* H2S adsorbed on α-cristobalite SiO2(101) with 4.9 Si-CH3 per nm², coverage 0.61 per nm², intact: RPBE-D3//r2SCAN+rVV10 (remark: not checked against measurements) adsorption energy (negative if bound) -0.26 eV